First-principles data

With r2SCAN, we obtain for Ce₃Pm₄SmN₈ (R-3m, No. 166) a net magnetization M excluding the 4f moments of promethium and samarium of 0.00 μB per formula unit.